| Formula | Case | Method | Net moment [μB/atom] |
|---|---|---|---|
| MnTe (manganese monotelluride) | 2D form | LDA | 0.70 |